SmNiZn2 [Cmcm] by DFT-r2SCAN => D_calc 8.18 g/cm3, energy relative to the most stable decomposition products -9 meV atom⁻¹, density of states at the Fermi level 0.44 per eV per atom
Ba24NiMo7O48 [P1] by DFT-r2SCAN => D_calc 6.19 g/cm3, energy relative to the most stable decomposition products 24 meV atom⁻¹, atomization energy per atom 5.58 eV per atom
tetragonal Hg2GeSiP4 [No. 82] by DFT-r2SCAN => D_calc 5.98 g/cm3, energy relative to the most stable decomposition products 5 meV atom⁻¹, atomization energy per atom 2.94 eV per atom
BiMg2O4 [Fd-3m] by DFT-r2SCAN => D_calc 6.21 g/cm3, energy relative to the most stable decomposition products 58 meV atom⁻¹, atomization energy per atom 4.54 eV per atom